LAK on r²SCAN geometries gives an O atom (bonded to 1 In, 1 Ga and 2 Zn; to 1 Ga and 2 Zn without the defect; 1.94 Å from the defect) at an O vacancy (charge +2; the missing O was bonded to 2 In and 1 Zn; nearest metals Zn at 2.0 Å, In at 2.1 Å, In at 2.3 Å, Zn at 2.7 Å and Zn at 3.1 Å) in amorphous InGaZnO4 (remark: such values missed their lab check; a learned potential made the glass) an electric quadrupole coupling constant C_Q of the O-17 nucleus of -2.20 MHz.